First-principles data

Formula	System	Method	Remark	Result
beta-Ga2O3	(Be_Ga–S_O) defect complex, charge +1, on the Ga site with 4 O at 1.84 to 1.87 Å and the O site with 3 Ga at 1.84 to 1.94 Å, atom: O with 1 S at 1.71 Å and 2 Ga at 1.93 to 2.12 Å, 1.7 Å from the defect	r²SCAN	-	net Bader charge on O in the ground state -1.17 e; Δq_Bader(O) relative to the pristine bulk 0.13 e
a-InGaZnO4 (cooling rate 3 K/ps)	O atom (bonded to 2 In, 1 Ga and 1 Zn; to 1 In, 1 Ga and 1 Zn without the defect; 3.32 Å from the defect) at an O vacancy with one H 3.6 Å away (charge -1; as H on metal; the missing O was bonded to 2 In and 1 Zn; the metals nearest to the vacant site are Zn at 1.4 Å, Ga at 1.5 Å, In at 2.4 Å, Zn at 2.9 Å and Zn at 3.5 Å)	HSE06 on r²SCAN geometries	such values missed their lab check; a learned potential made the glass; metals trap two of the electrons, and in HSE06 such forms are almost never as stable as charge +1; the sign means little, as η is near 1	¹⁷O quadrupole coupling constant (C_Q) 2.33 MHz
reaction Si2H6* → 2 SiH3* on Co/Si-terminated CoSi(100) precovered with 0.6 iPr-dad per nm²	1.56 nm² cell, iPr-dad: 1,4-diisopropyl-1,4-diazabutadiene	harmonic transition-state theory on optB88-vdW//rev-vdW-DF2	the same calculation in rev-vdW-DF2 missed its lab check on clean surfaces' barriers	log10 of the reverse rate constant in s⁻¹ at 300 °C, per site at unit coverages 5.0; log10 of the reactive sticking coefficient at 300 °C, neglecting site blocking by the layer 0.0
a Si dangling bond (backed by two O and one Ge) near the interface of SiO2 on Ge(001)	1.1 Å into the amorphous SiO2 from interface 2, total charge 0, reaction: Si• + H2 → Si-H + H	r²SCAN + transition-state theory with a kT/h prefactor	one path at one site in one model; the bonds that change differ from those named; the released atom ends up bonded, not free; an end point may not be fully relaxed; the same calculation in HSE06 missed its lab check	base-10 logarithm of the reverse rate constant (s⁻¹) including zero-point energy at 125 °C -2.0; base-10 logarithm of the reverse rate constant (s⁻¹) including zero-point energy at 400 °C 4.3
N substituting for O near the a-HfO2/a-InGa3Zn2O8 interface	0.1 Å from interface 1 in a-InGa3Zn2O8, coordinated by 2 Hf and 1 In	HSE06	one site in one model; one charge is only metastable; the glass itself may hold the carrier; includes a wider rearrangement of the stack; not converged with the cell's size; its depth differs with its charge; this method missed its lab check	(+1/0) charge transition level above the VBM of amorphous HfO2 2.72 eV; energy from the +1/0 transition level up to the amorphous HfO2 CBM 2.83 eV
HfCp(NMe2)3 adsorbed on Si(100)-(2×1), with one NH2 and one H on each dimer, and every NH2 on the same side of the row	molecularly adsorbed at 0.85 per nm²	r²SCAN+rVV10	-	net Bader charge of the adsorbate 0.01 e; vacuum-level change caused by the adsorbate -0.40 eV
MoBr4* + SiCl3* -> MoBr3* + SiBrCl3* on Si-terminated Mo5Si3 (110)	-	r²SCAN+rVV10//rev-vdW-DF2	this method puts whole depositions too far uphill	reaction energy relative to isolated adsorbed species, without coadsorbate interactions -0.55 eV
hydroxylated α-Al2O3(0001) (15.3 bridging OH/nm²)	band of the C-H stretch of CH bonded to two C and Ru (the higher in wavenumber of 2 such; one mode per cell) at the reacting site after the step Ru(chd)(CO)3 → Ru(chd)(CO)2* + CO (chd = 1,3-cyclohexadiene), slab model with a cell area of 1.4 nm²	r²SCAN+rVV10	not checked against measurements; the product may have lower forms	surface-normal component of the infrared intensity per cell 0.5 km/mol
unsupported 6-cation-layer Hf0.5Zr0.5O2 (100) slab cleaved from the centrosymmetric orthorhombic Pbcn phase	indexed with a = 4.9 Å, b = 5.7 Å, c = 5.2 Å, Hf and Zr on alternating planes, each surface with 1 NH in place of O per 30 Å²	r²SCAN+rVV10	not checked against measurements; it may have no barrier to the lower form; only metastable	tensile (+) or compressive (−) surface stress along the cell's 5.21 Å axis 0.77 N/m; surface stress σ_s perpendicular to the 5.21 Å cell vector (negative if compressive) 6.03 N/m; magnitude of the shear component of the surface stress along the 5.21 Å axis 0.16 N/m
ZB InP	(N_P–v_P) defect complex, charge -1, C1 symmetry, atom: the defect's N, with 4 In as neighbours	r²SCAN	-	on-site force constant along the stiffest axis (all other atoms fixed) 10.2 eV/Å²; on-site force constant along the intermediate principal axis (all other atoms fixed) 9.59 eV/Å²; on-site IFC (softest axis, other atoms fixed) 7.60 eV/Å²
SiH2C(CH3)(NCH3)2* dissociation to SiHC(CH3)(NCH3)2* and H* on NiSi(010) with mixed Ni/Si termination (indexed with b < a < c)	-	harmonic transition-state theory on r²SCAN+rVV10//rev-vdW-DF2	the same calculation in rev-vdW-DF2 missed its lab check on barriers	lg(k_fwd/s⁻¹) at 200 °C 8.3; lg(k_fwd/s⁻¹) at 300 °C 9.2; lg(k_fwd/s⁻¹) at 400 °C 9.9; log10 of the reverse rate constant in s⁻¹ at 300 °C, per site at unit coverages 7.8
SiO2 on the polar faces of 4H-SiC (model 4)	added F atom (bonded to 1 Si at 1.61 Å; 0.4 Å into the amorphous SiO2 from the interface at the Si face (0001) of 4H-SiC) at a regular C-C bond with added 2 F (charge 0; 0.4 Å into the 4H-SiC from the interface at the Si face (0001) of 4H-SiC) in a stack	HSE06 ΔSCF	atoms' shifts narrowly missed their lab check; one small model of the interface; a bond of the stack has broken; the named bond stays whole, and another breaks	F 1s core-electron binding energy (CEBE) from the 4H-SiC VBM, with one-line calibration to experiment 684.06 eV